{"formula": "In at the Σ9 symmetric tilt grain boundary with [1-10] tilt axis and (221) habit plane in fcc Cu", "case": "substituting on the most open Cu site, one solute atom per 0.77 nm²", "xc": "r²SCAN", "remark": "this method missed its lab check", "energy change on moving the solute from a substitutional site in bulk Cu to the segregation site [eV]": -0.33}